Simulation summary

diffusion of oxygen in bulk iridium | rev-vdW-DF2 (remark: the same calculation in r2SCAN missed its lab check) | energy of substitutional O above the most favourable O configuration there 0.00 eV | interstitial O energy relative to the most stable O site there 0.26 eV